Simulation summary

[HSE] GeTeSe (space group #1): calculated band-gap energy = 0.71 eV
[r²SCAN] AuInGa₄ (space group #12): real permittivity ε′ at 633 nm = -35, Im(ε) at 633 nm = 25
[r2SCAN+rVV10] Ca(BC₄N₄)₂·3H₂O (space group #2): N 2p electron count per atom (filled states) = 3.5, barycentre of the filled part of the N 2p band referenced to the valence band edge E_v = -1.74 eV, H 1s electron count per atom (filled states) = 0.3, barycentre of the filled part of the H 1s band referenced to the valence band edge E_v = -5.73 eV
[r2SCAN+rVV10 shifted to the HSE06 gap] Na₃Dy₂AcTe₆ (space group #12): refractive index along c* at a wavelength of 589 nm = 2.70, real part of the refractive index for E ∥ b at 589 nm = 2.93, refractive index for 589 nm light polarised parallel to the a-axis = 2.94
[r²SCAN] Ti₃PdC₂ (space group #194): E_f = -0.86 eV/atom
[r²SCAN] KBaAu2H6 (space group C2/c): K 3p electron count per atom (filled states) = 6.0, band center ε_3p − E_F of occupied K states = -15.88 eV, Ba 5p electron count per atom (filled states) = 6.0, band center ε_5p − E_F of occupied Ba states = -14.70 eV, Au 5d electron count per atom (filled states) = 9.7, band center ε_5d − E_F of occupied Au states = -5.32 eV
[r2SCAN+U] FeRhSbO6 (space group P-31c): E_f = -1.36 eV/atom
[r2SCAN+rVV10] Cs2CuMnS4 (space group Fddd): S 3p electron count per atom (filled states) = 4.8, barycentre of the filled part of the S 3p band referenced to the valence band edge E_v = -2.85 eV
[r2SCAN+U+rVV10] CuPdCl4 (space group C2/m): calculated min. direct gap = 0.83 eV
[r²SCAN] CrPtB (space group #63): density of electronic states at ε_F = 0.42 per eV per atom
[r²SCAN] NASICON-type CaHf₄(PO₄)₆: V_zz(Ca) = -4.57 ×10²¹ V/m², electric field gradient asymmetry η at the calcium nucleus = 0.00, Ca quadrupolar coupling magnitude = 4.51 MHz, position of the highest-frequency peak in the calcium NQR spectrum = 0.967 MHz, V_zz(P) = -1.13 ×10²¹ V/m², electric field gradient asymmetry η at the phosphorus nucleus = 0.75
[r²SCAN] TiMnSb (space group Pnma): bare plasma frequency ω_pl = 1.45 eV, square root of the mean-square Fermi velocity = 2.35 ×10⁵ m/s, electrical resistivity times electron MFP = 58.6 ×10⁻¹⁶ Ω m², smallest intraband plasma frequency = 1.18 eV, largest intraband plasma frequency = 1.59 eV, ρλ product along the best axis = 50.2 ×10⁻¹⁶ Ω m²